DFT results

Compound; Theory; Remark; ω_LO(Γ) [cm⁻¹]
scheelite-type calcium molybdate; revPBE+D3; the highest of several in any direction; 892